compound & symmetry & theory & remark & energy of mixing ΔE_mix (reference states: NiPt and NiCo, both in space group P2/m) [meV/atom] \\
\hline
Ni3Co2Pt & Pm & r2SCAN+rVV10 & doubtful: it includes the strain energy of another functional's geometry & 12.06 \\